According to PBEsol ΔSCF on r²SCAN geometries, Cu on La's site in hexagonal La2O3 (space group P-3m1) (charge -2, atom: O with 1 Cu at 1.85 Å and 3 La at 2.39 to 2.46 Å, 1.8 Å from the defect) (remark: such values missed their lab check) has an O 1s BE shift referenced to the same crystallographic site in the pristine host of 0.23 eV and an O 1s core-level binding energy shift relative to the average over O sites in the perfect crystal of 0.36 eV.
According to r²SCAN ΔSCF on HSE06 geometries, an O atom (bonded to 1 Si at 1.71 Å and 3 Hf at 2.26 to 2.33 Å; 2.0 Å into the amorphous HfO2 from the SiO2/HfO2 interface nearest the channel's upper face) in a stack of Si<sub>0.5</sub>Ge<sub>0.5</sub>(001) channel strained to Si with HfO<sub>2</sub>/SiO<sub>2</sub> as gate dielectric (remark: atoms' shifts narrowly missed their lab check; one small model of the interface; the alloy is an ordered stand-in; a final state kept from drawing electrons into an empty level; includes this model's interface dipole) has an O 1s core-level shift relative to the mean binding energy inside the amorphous SiO<sub>2</sub> on the channel's top face of -0.33 eV.
At the HSE06 ΔSCF on r²SCAN geometries level, the Ca<sub>Zr</sub>-Ti<sub>Zr</sub> associate in monoclinic ZrO<sub>2</sub> (charge -2, atom: O with 1 Ti at 1.79 Å, 1 Zr at 2.16 Å and 1 Ca at 2.31 Å, 1.8 Å from the defect) (remark: such values missed their lab check) shows an O 1s BE shift referenced to the same crystallographic site in the pristine host of -0.40 eV and an O 1s core-level binding energy shift relative to the average over O sites in the perfect crystal of -0.65 eV.
At the r²SCAN ΔSCF on r²SCAN+rVV10 geometries level, an O atom (in C5HF6O2; bonded to C; accepting 2 H bonds from O) of reacted hexafluoroacetylacetone (enol) (split into C5HF6O2 (on Hf) and H (on O)) on hydroxylated (001) face of monoclinic-phase HfO<sub>2</sub> bearing 7.6 bridging OH groups per square nanometer (surface concentration Γ = 0.95 nm⁻²) (remark: not checked against measurements; other products may be lower) shows an O 1s CLBE shift referenced to the O bonded to C in the free Hhfac molecule of -2.00 eV, an initial-state part of the O 1s shift (relative to O bonded to C in gaseous Hhfac) of -0.76 eV and a final-state (screening) contribution to the O 1s core-level binding-energy shift relative to O bonded to C in gaseous Hhfac of -1.24 eV.
At the HSE06 ΔSCF level, an O atom (bonded to 2 Zn at 1.98 to 2.00 Å and 2 In at 2.19 Å; 2.7 Å from the defect's centre; 6.4 Å into the amorphous InGaZnO4 from the interface) at interstitial O (charge -2; 4.4 Å into the amorphous InGaZnO4 from the interface) in a stack of amorphous SiO2 on amorphous InGaZnO4 (remark: atoms' shifts narrowly missed their lab check; one small model of the interface; atoms move off their sites; not converged with the cell's size) shows a XPS binding-energy shift of O 1s from the same atom's defect-free value of -0.53 eV.
According to PBEsol ΔSCF on HSE06 geometries, an O atom (bonded to 3 Hf at 1.99 to 2.07 Å; 3.7 Å from the defect's centre; 3.3 Å into the amorphous HfO2 from the other interface) at an O vacancy (charge 0; 5.5 Å into the amorphous HfO2 from the interface) in a stack of amorphous HfO2 on amorphous SiO2 (remark: atoms' shifts narrowly missed their lab check; one small model of the interface) has a ΔBE(O 1s) vs. the interior mean of defect-free amorphous HfO<sub>2</sub> of -0.33 eV, an initial-state contribution to the O 1s core-level shift relative to the mean line position inside defect-free amorphous HfO<sub>2</sub> of -0.35 eV and a core-hole relaxation contribution to the O 1s chemical shift vs. the defect-free a-HfO<sub>2</sub> interior average of 0.02 eV.
According to HSE06 ΔSCF, an O atom (bonded to 1 Si at 1.59 Å and 1 Sb at 1.92 Å with an angle of 170°; bonded to the added Sb; 3.8 Å into the amorphous SiO2 from the interface) at a Si dangling bond (backed by three O) with Sb in place of the Si (charge 0; 3.0 Å into the amorphous SiO2 from the interface) in a stack of SiO<sub>2</sub>/Si(001) (remark: atoms' shifts narrowly missed their lab check; one small model of the interface) has a ΔBE(O 1s) vs. the interior mean of defect-free amorphous SiO<sub>2</sub> of -1.09 eV.
At the PBEsol ΔSCF on HSE06 geometries level, an O atom (bonded to 3 Al at 1.75 to 1.99 Å; 2.7 Å from the defect's centre; 1.3 Å into the amorphous Al2O3 from the interface) at an O vacancy with added H (charge +1; 0.9 Å into the amorphous Al2O3 from the interface) in a stack of amorphous Al<sub>2</sub>O<sub>3</sub> on (-201) β-Ga<sub>2</sub>O<sub>3</sub> (remark: atoms' shifts narrowly missed their lab check; one small model of the interface; the glass has partly ordered; includes this model's interface dipole) shows a shift in O 1s binding energy relative to the average O 1s line in pristine β-Ga<sub>2</sub>O<sub>3</sub> of 0.57 eV, an initial-state part of the O 1s shift (relative to the mean line inside the β-Ga2O3 without the defect) of -0.24 eV and a final-state (screening) part of the O 1s shift (relative to the mean line inside the β-Ga2O3 without the defect) of 0.81 eV.
According to PBEsol ΔSCF on r²SCAN+rVV10 geometries, an O atom (in C5H7O2; bonded to C, and to Ti of the surface; one of 2 alike) of reacted acetylacetone (enol) (split into C5H7O2 (on Ti) and H (on O)) on bare (110) surface of rutile TiO<sub>2</sub> (surface concentration Γ = 0.87 nm⁻²) (remark: not checked against measurements; other products may be lower) has an O 1s core-electron binding energy (CEBE) shift referenced to O attached to C in an isolated Hacac molecule of 0.14 eV.
According to LAK ΔSCF on r²SCAN geometries, an O atom (bonded to 2 Hf at 2.01 to 2.02 Å and 1 Ti at 2.13 Å; 2.9 Å from the defect's centre; 2.1 Å into the monoclinic HfO2(001) from the electrode's outer plane) at interstitial C (0.5 Å outside the electrode's outer plane) in a stack of monoclinic HfO<sub>2</sub>(001) slab confined between the (001) faces of two Ti<sub>3</sub>AlC electrodes (remark: atoms' shifts narrowly missed their lab check; one small model of the interface; the stack's own moments are left out; the shift's zero is unsure by a few tenths of an eV) has an O 1s XPS chemical shift relative to the average binding energy 3–5.5 Å from the metal electrode in defect-free monoclinic HfO<sub>2</sub>(001) of -0.99 eV.
At the HSE06 ΔSCF level, an O atom (bonded to 2 Si at 1.61 to 1.62 Å with an angle of 116°; 4.1 Å from the defect's centre; 1.4 Å into the amorphous SiO2 from the interface) at Si on C's site (charge 0; 2.0 Å into the 4H-SiC from the interface) in a stack of SiO2 on 4H-SiC(11-20) (remark: atoms' shifts narrowly missed their lab check; one small model of the interface) shows a ΔBE(O 1s) vs. the interior mean of defect-free amorphous SiO<sub>2</sub> of -0.83 eV.
At the r²SCAN ΔSCF level, an O atom (neighbours Zn at 1.96 Å (which has 4 O), Zn at 2.05 Å (4 O), In at 2.15 Å (6 O), In at 2.21 Å (6 O)) in amorphous InGaZnO_x (In/Ga/Zn molar ratio 3/1/1) (pristine structure from quench run 5) (remark: not checked against measurements; a learned potential made the glass) shows a XPS chemical shift ΔE<sub>b</sub> of the O 1s level relative to its mean in the defect-free film of -0.45 eV.